When the (100) facet of MoCoNiSi6 (I4mm) (3.6 Å thick layer) is calculated with DFT (PBE), the avg. NN distance r_NN is 2.321 angstrom, the film thickness (nucleus to nucleus) is 3.163 angstrom and the shortest nearest-neighbor distance is 2.235 angstrom.
When the (001) facet of B20 NiSi (P2_13) (9.0 Å thick layer) is calculated with DFT (PBE), the avg. NN distance r_NN is 2.333 angstrom, the film thickness (nucleus to nucleus) is 7.724 angstrom and the shortest nearest-neighbor distance is 2.281 angstrom.
We ran DFT (PBEsol) on the (010) facet of Hf2VCN2 (Imm2) (6.6 Å thick layer) and found that its avg. NN distance r_NN is 2.120 angstrom, its film thickness (nucleus to nucleus) is 4.571 angstrom and its shortest nearest-neighbor distance is 1.939 angstrom.
When the (110) facet of Ag2Cd (Immm) (9.8 Å thick layer) is calculated with DFT (PBE), the avg. NN distance r_NN is 2.954 angstrom, the film thickness (nucleus to nucleus) is 7.730 angstrom and the shortest nearest-neighbor distance is 2.952 angstrom.